Computed values

r²SCAN+rVV10 gives a free-standing (-111) slab of monoclinic (P21/c) HfO2 with 6 cation layers (2 substitutional Gd (Hf site, second cation layer) and 1 V_O per 44 Å² supercell, clean slab) (remark: this method missed its lab check; includes a move of the O vacancy to the surface) a dopant segregation energy ΔE_seg from the slab centre (negative when favoured) of -0.534 eV per Gd.
PBEsol on r²SCAN+rVV10 geometries gives a free-standing (101) film of 6 cation layers cut from tetragonal (P42/nmc) Hf0.5Zr0.5O2 (indexed on a 3.6 × 3.6 × 5.2 Å cell, Hf and Zr in alternate planes, with 2 H2O taken up on each face, doped with 2 Gd for Hf and 1 O vacancy per 45 Å² cell, dopants in the second cation layer at the face with the higher vacuum level before doping) (remark: the same calculation in r2SCAN+rVV10 missed its lab check; includes a lasting rearrangement of the host; includes a move of the O vacancy to the surface) a dopant segregation energy ΔE_seg from the slab centre (negative when favoured) of -0.089 eV per Gd.
PBEsol on r²SCAN+rVV10 geometries gives a slab model of the orthorhombic Pca21 ZrO2 (111) surface (free-standing, 6 cation layers) (P ∥ c, 1 × (OH⁻ at +P, H⁺ at −P), 2 Gd_Zr + 1 V_O per 46 Å² cell, dopants in the +P surface cation layer) (remark: the same calculation in r2SCAN+rVV10 missed its lab check; includes a lasting rearrangement of the host; the doped film is only metastable with the dopants in the middle) a dopant segregation energy ΔE_seg from the slab centre (negative when favoured) of -0.967 eV per Gd.